Simulation summary

* β-gallium sesquioxide, pair made of Mg at the Ga position and Fe at the Ga position (MgGa–FeGa), charge -1, spin 5/2, on the Ga site with 6 O at a mean 2.00 Å and the Ga site with 6 O at a mean 2.00 Å, about C1 symmetry, nucleus: O with 2 Ga at 1.83 to 1.93 Å and 1 Fe at 1.99 Å, 1.99 Å from the atom with the most spin: r2SCAN on HSE06 geometries quadrupolar coupling constant χ of oxygen-17 4.15 MHz, spin-up minus spin-down electron count in the atom's Voronoi cell 0.133 electrons
* HfSiO4 (I41/amd), Al on Si's site next to P on Si's site, charge -1, spin 1/2, about C1 symmetry, nucleus: O with 1 P at 1.60 Å and 2 Hf at 2.20 to 2.33 Å, 1.6 Å from the atom with the most spin: r2SCAN on HSE06 geometries (remark: this charge is never the stable one) quadrupolar coupling constant χ of oxygen-17 -5.81 MHz, spin-up minus spin-down electron count in the atom's Voronoi cell 0.027 electrons
* α-aluminum(III) oxide (#167), Cd at the Al position (CdAl), charge 0, spin 1/2, about C1 symmetry, nucleus: O with 3 Al at 1.81 to 1.92 Å and 1 Cd at 2.05 Å, 2.81 Å from the atom with the most spin: r2SCAN on HSE06 geometries quadrupolar coupling constant χ of oxygen-17 2.08 MHz, spin-up minus spin-down electron count in the atom's Voronoi cell 0.060 electrons
* HfO2 (hafnium(IV) oxide) (#29), pair made of a vacancy on the O sublattice and Ti at the Hf position (VO–TiHf), charge -2, spin 1, on the O site with 4 Hf at a mean 2.18 Å, about C1 symmetry, nucleus: O with 2 Hf at 2.04 Å and 1 Ti at 2.19 Å, 2.19 Å from the atom with the most spin: PBEsol on HSE06 geometries (remark: the electron may be partly the host's own; the sign means little, as η is near 1) quadrupolar coupling constant χ of oxygen-17 -1.18 MHz
* hexagonal La2O3 (P-3m1), Ni on La's site, charge -1, spin 1, about C3v symmetry, nucleus: O with 1 Ni at 2.03 Å and 3 La at 2.41 to 2.48 Å, 2.03 Å from the atom with the most spin, mean of 3 alike: r2SCAN on HSE06 geometries quadrupolar coupling constant χ of oxygen-17 -2.62 MHz, spin-up minus spin-down electron count in the atom's Voronoi cell 0.056 electrons
* zircon (ZrSiO4), pair made of a vacancy on the Zr sublattice and F at the O position (VZr–FO), charge 0, spin 1/2, about C1 symmetry, nucleus: O with 1 Si at 1.61 Å and 2 Zr at 2.15 to 2.28 Å, 2.72 Å from the atom with the most spin: DD-PBE0 on HSE06 geometries (remark: this charge is never the stable one; the sign means little, as η is near 1) quadrupolar coupling constant χ of oxygen-17 -2.71 MHz
* α-quartz silicon(IV) oxide (#154), pair made of S at the O position and Al at the Si position (SO–AlSi), charge +2, spin 1/2, about C1 symmetry, nucleus: O with 2 Si at 1.59 to 1.64 Å, 3.9 Å from the atom with the most spin: r2SCAN on HSE06 geometries quadrupolar coupling constant χ of oxygen-17 -5.46 MHz, spin-up minus spin-down electron count in the atom's Voronoi cell 0.004 electrons
* baddeleyite (zirconium(IV) oxide), pair made of Sr at the Zr position and Ge at the Zr position (SrZr–GeZr), charge -1, spin 1/2, about C1 symmetry, nucleus: O with 3 Zr at 2.05 to 2.18 Å, 2.72 Å from the atom with the most spin: r2SCAN on HSE06 geometries (remark: this charge is never the stable one; the sign means little, as η is near 1) quadrupolar coupling constant χ of oxygen-17 -0.53 MHz
* rutile titanium(IV) oxide, pair made of a H interstitial defect and Al at the Ti position (H(i)–Al(Ti)), charge -1, spin 1/2, about C1 symmetry, nucleus: O with 3 Ti at 1.88 to 2.04 Å, 2.04 Å from the atom with the most spin: r2SCAN on HSE06 geometries quadrupolar coupling constant χ of oxygen-17 1.22 MHz, spin-up minus spin-down electron count in the atom's Voronoi cell 0.010 electrons
* cubic yttrium sesquioxide (#206), pair made of a vacancy on the Y sublattice and Ge at the Y position (VY–GeY), charge -1, spin 1/2, on the Y site with 6 O at a mean 2.28 Å and the Y site with 6 O at a mean 2.28 Å, about C1 symmetry, nucleus: O with 4 Y at 2.20 to 2.33 Å, 2.89 Å from the atom with the most spin: r2SCAN on HSE06 geometries (remark: this charge is never the stable one) quadrupolar coupling constant χ of oxygen-17 0.86 MHz, spin-up minus spin-down electron count in the atom's Voronoi cell 0.035 electrons
* HfZrO4 (hafnium zirconate) (#7), pair made of N at the O position and N at the O position (NO–NO), polar orthorhombic phase, Hf and Zr in alternate (001) planes, charge +3, spin 1/2, on the O site with 2 Hf and 1 Zr at a mean 2.11 Å and the O site with 2 Hf and 2 Zr at a mean 2.19 Å, about C1 symmetry, nucleus: O with 1 Hf at 2.01 Å and 2 Zr at 2.05 to 2.13 Å, 2.89 Å from the atom with the most spin: r2SCAN on HSE06 geometries (remark: the sign means little, as η is near 1) quadrupolar coupling constant χ of oxygen-17 0.95 MHz
* InGaZnO4 (indium gallium zinc oxide) (#10), vacancy on the O sublattice (VO), Ga and Zn ordered in rows, charge +1, spin 1/2, on the O site with 3 In and 1 Zn at a mean 2.12 Å, about Cs symmetry, nucleus: O with 2 Ga at 1.90 Å and 1 Zn at 1.94 Å, 3.21 Å from the atom with the most spin: r2SCAN on HSE06 geometries (remark: this charge is never the stable one) quadrupolar coupling constant χ of oxygen-17 5.51 MHz, spin-up minus spin-down electron count in the atom's Voronoi cell 0.026 electrons